Simulation summary

Formula & Space group & Functional & Remark & Result \\
\hline
TaW$_3$Rh$_2$ & Cmmm & DFT-HSE06 & doubtful: it includes the strain energy of another functional's geometry & formation energy -0.15 eV per atom \\
LaCoGa5 & P4/mmm & DFT-r2SCAN & - & formation energy -0.40 eV per atom \\
ordered Si$_{0.875}$Sn$_{0.125}$ & I$\bar{4}$2m & r²SCAN0 & - & theoretical min. direct gap 1.893 eV \\
LaLu$_2$F$_3$At$_6$ & Cm & DD-RSH-CAM & - & theoretical min. direct gap 3.718 eV \\